| formula | symmetry | case | method | computed smallest direct gap [eV] |
|---|---|---|---|---|
| CsRbH2Cl4 | I422 | at 1 GPa | r2SCAN meta-GGA | 6.254 |
| Se2Cl | C2/m | - | DFT-LDA | 0.846 |